Simulation summary

MnZn$_5$ in P$\bar{6}$2m | DFT (r2SCAN) | ΔE$_f$: -0.04 eV/atom
ZrAsS in P4/nmm | r²SCAN+rVV10 | net magnetization: 0.00 μ_B/atom